clean (100) surface of silicon with buckled dimers in a p(2×2) arrangement, one impact of a neutral 12 eV H atom, incident along the normal, on a line that passes 1.79 Å from Si at the top and 0.84 Å from Si 1.4 Å below the top, slab at 0 K, depths below the host's highest atom, negative above it; r2SCAN molecular dynamics (remark: one trajectory, not a mean); potential energy change at 85.3 fs 0.29 eV
the gas-phase dissociation MgCp(NHtBu)⁺ → Mg(NHtBu) + Cp⁺; ωB97M-V//ωB97X-D3(BJ) (remark: not checked against measurements); D(0 K) 4.81 eV